Simulation summary

We ran DFT-r2SCAN on CrMo2CN2 (P-6m2) and found that its unit-cell parameter a is 2.836 Å, its c-axis length is 8.185 Å, its calculated density is 8.268 g cm⁻³, its mean nearest-neighbour (NN) spacing is 2.116 Å and its minimum atomic pair distance r_min is 2.072 Å.
We ran DFT-HSE06 on tetragonal LiAgCl2 (P-4m2) and found that its unit-cell parameter a is 4.053 Å and its c-axis length is 5.832 Å.